Calculated properties

DFT-r2SCAN gives NbRuRhZn (space group F-43m) an intraband plasma frequency of 1.80 eV, an rms electron group velocity at E_F of 4.20 ×10⁵ m/s and a resistivity–mean free path product (ρλ) of 69.1 ×10⁻¹⁶ Ω m². r2SCAN+rVV10 predicts that Bi1 La1 Li1 (space group P6₃/mmc, hexagonal) has an intraband plasma frequency of 2.62 eV, an rms electron group velocity at E_F of 3.21 ×10⁵ m/s, a resistivity–mean free path product (ρλ) of 25.0 ×10⁻¹⁶ Ω m², a lowest plasma frequency ω_p of 2.21 eV, an ω_p,max of 3.30 eV and a product of resistivity and electron mean free path along the most favourable axis of 14.7 ×10⁻¹⁶ Ω m². DFT-r2SCAN gives MnCuSb (space group F-43m) an intraband plasma frequency of 1.59 eV, an rms electron group velocity at E_F of 4.54 ×10⁵ m/s and a resistivity–mean free path product (ρλ) of 94.1 ×10⁻¹⁶ Ω m². r2SCAN+rVV10 predicts that Br5 Cs2 Li1 Tl1 (space group Cmc2₁, orthorhombic) has an intraband plasma frequency of 1.62 eV, an rms electron group velocity at E_F of 6.38 ×10⁵ m/s, a resistivity–mean free path product (ρλ) of 120 ×10⁻¹⁶ Ω m², a lowest plasma frequency ω_p of 0.13 eV, an ω_p,max of 2.79 eV and a product of resistivity and electron mean free path along the most favourable axis of 40.6 ×10⁻¹⁶ Ω m². DFT-r2SCAN predicts that Sr2Au7Sn (space group P-4m2) has an intraband plasma frequency of 4.30 eV, an rms electron group velocity at E_F of 7.84 ×10⁵ m/s, a resistivity–mean free path product (ρλ) of 21.7 ×10⁻¹⁶ Ω m², a lowest plasma frequency ω_p of 3.33 eV, an ω_p,max of 4.70 eV and a product of resistivity and electron mean free path along the most favourable axis of 18.1 ×10⁻¹⁶ Ω m². DFT-r2SCAN gives Hf1 Mg1 N1 Zr2 (space group P4/mmm, tetragonal) an intraband plasma frequency of 3.74 eV, an rms electron group velocity at E_F of 4.21 ×10⁵ m/s, a resistivity–mean free path product (ρλ) of 15.5 ×10⁻¹⁶ Ω m², a lowest plasma frequency ω_p of 3.52 eV, an ω_p,max of 3.84 eV and a product of resistivity and electron mean free path along the most favourable axis of 15.2 ×10⁻¹⁶ Ω m². DFT-r2SCAN gives Mg1 Sc5 Zn6 (space group Immm, orthorhombic) an intraband plasma frequency of 3.43 eV, an rms electron group velocity at E_F of 3.69 ×10⁵ m/s, a resistivity–mean free path product (ρλ) of 16.9 ×10⁻¹⁶ Ω m², a lowest plasma frequency ω_p of 2.84 eV, an ω_p,max of 3.75 eV and a product of resistivity and electron mean free path along the most favourable axis of 14.9 ×10⁻¹⁶ Ω m². DFT-r2SCAN gives Ru6 Sn1 Ta5 (space group P2/m, monoclinic) an intraband plasma frequency of 3.18 eV, an rms electron group velocity at E_F of 3.36 ×10⁵ m/s, a resistivity–mean free path product (ρλ) of 17.7 ×10⁻¹⁶ Ω m², a lowest plasma frequency ω_p of 2.33 eV, an ω_p,max of 3.69 eV and a product of resistivity and electron mean free path along the most favourable axis of 14.7 ×10⁻¹⁶ Ω m².